Computed values

Al1 La1 Zn1 [Imm2], neutral La vacancy (site 2 of 2), 24 atoms per supercell
functional: DFT-LDA
remark: doubtful: the average over energy may be far from the value at the Fermi level itself, and can even change the other way
N(E) within ~0.4 eV of E_F: 0.592 states/eV per atom

Al2 As2 In1 N1(010) surface [Cm], slab thickness = 3.7 Å
functional: r2SCAN meta-GGA
CBM depth below vacuum: 3.74 eV

S3 Y2 [Pnma], As on the S site (5-fold site), x_As = 8.33%
functional: GAM
net magnetic moment of the simulation cell (spin only): 1 μ_B
maximum local spin moment: 0.300 μ_B

tolbachite (CuCl2) [C2/m], sheet, 2 layers
functional: DFT-LDA
net spin moment: 0.33 μB per atom

Cs2 S4 Sn2 Sr1 [C2/m]
functional: PET-OMat-S (machine-learned potential)
formation enthalpy: -1.12 eV/atom

MgScAu4Al2 [R-3m]
functional: DFT (PBEsol)
N(E) within ~0.4 eV of E_F: 0.372 states/eV per atom

Al1 V5 [C2/m]
functional: HISS
N(E) within ~0.4 eV of E_F: 0.530 states/eV per atom

Ba2 Ir1 O6 [Fm-3m], neutral Ba self-interstitial, supercell size: 72 atoms, reference: pure elements
functional: PET-OMAD-S (machine-learned potential)
formation energy E_f: -3.95 eV